KHI<sub>2</sub> (No. 59)
functional: r²SCANh
net magnetic moment μ: 0.00 Bohr magnetons per atom

AcZrNbO<sub>6</sub> (No. 163)
functional: r2SCAN
net magnetic moment μ: 0.00 Bohr magnetons per atom